Simulation summary

When BeAl2Rh3 (P-3m1) is calculated with LAK (remark: doubtful: it includes the strain energy of another functional's geometry), the mixing energy relative to BeRh and AlRh in the Pm-3m structure is -30.97 meV per atom.